When tungsten diffusing by the vacancy mechanism in AlNi in Pm3̄m, no. 221 (on the Ni sublattice, in a pair with one Ni vacancy) is calculated with PBEsol on r²SCAN geometries (remark: the same calculation in r2SCAN missed its lab check; an upper bound), the activation energy of diffusion at a fixed vacancy concentration is 2.57 eV.

When gold diffusing by the vacancy mechanism in Si₂W in I4/mmm, no. 139 (on the W sublattice, in a pair with one W vacancy) is calculated with r2SCAN (remark: this method missed its lab check; may not be converged with the cell's size; an upper bound), the activation energy of diffusion at a fixed vacancy concentration is 6.49 eV.